DFT results

According to SCAN, A15 V3Co has a DOS within ~0.2 eV of EF of 0.660 states/eV per atom. According to r2SCAN+D3(BJ), AgCu5 [#123] (under an applied pressure of 10 GPa) has a DOS within ~0.2 eV of EF of 0.272 states/eV per atom. At the r2SCAN level, PbSiGe6 [I-4] (+3% biaxial strain in the (001) plane) shows a DOS within ~0.2 eV of EF of 0.021 states/eV per atom, an E_strain of 15.24 meV/atom and a mean in-plane stress (negative in compression) of 3.173 GPa. According to HSE12, Hf2V2N3 [#44] has a DOS within ~0.2 eV of EF of 0.349 states/eV per atom. At the OFR2 level, PdNb2S4Se2 [C2/m] (-1% uniaxial strain along [010]) shows a DOS within ~0.2 eV of EF of 0.166 states/eV per atom. At the HSE03+SOC level, Zr3W2AlC2 [#156] shows a DOS within ~0.2 eV of EF of 0.645 states/eV per atom. At the PBEsol level, CaZnGe [#194] shows a DOS within ~0.2 eV of EF of 0.206 states/eV per atom, a Drude plasma energy ħω_p averaged over directions of 1.746 eV, an ab-plane unscreened plasma frequency of 2.005 eV, a c-axis Drude plasma frequency of 1.052 eV, a ⟨ρλ⟩ (orientational average) of 80.64 10⁻¹⁶ Ω m² and a (ρλ)_ab of 71.76 10⁻¹⁶ Ω m². At the PBEsol level, GeSb2Se2Te2 [#166] (biaxially strained by -1% in the (10-10) plane) shows a DOS within ~0.2 eV of EF of 0.130 states/eV per atom, an E_strain of 1.614 meV/atom and a mean in-plane stress (negative in compression) of -0.952 GPa.